Simulation summary

At the r2SCAN+rVV10 level, AuSb5 [C2/m] shows a 5d-projected local density of states at the Fermi level per eV per gold atom of 0.11, a 5s-projected local density of states at the Fermi level per eV per antimony atom of 0.051 and a 5p-projected local density of states at the Fermi level per eV per antimony atom of 0.39.
At the r2SCAN level, La2 Mn2 Ni15 [R-3m, No. 166] shows a 5d-projected local density of states at the Fermi level per eV per lanthanum atom of 0.28, a 4f-projected local density of states at the Fermi level per eV per lanthanum atom of 0.047, a 3d-projected local density of states at the Fermi level per eV per manganese atom of 0.25 and a 3d-projected local density of states at the Fermi level per eV per nickel atom of 0.78.
At the r2SCAN level, Fe1 Rb1 S3 Zr1 [Cmcm, No. 63] shows a 3d-projected local density of states at the Fermi level per eV per iron atom of 1.02, a 4d-projected local density of states at the Fermi level per eV per zirconium atom of 0.17 and a 3p-projected local density of states at the Fermi level per eV per sulfur atom of 0.045.
According to r2SCAN, Ni7 P4 [P-6m2, No. 187] has a 3d-projected local density of states at the Fermi level per eV per nickel atom of 0.69 and a 3p-projected local density of states at the Fermi level per eV per phosphorus atom of 0.42.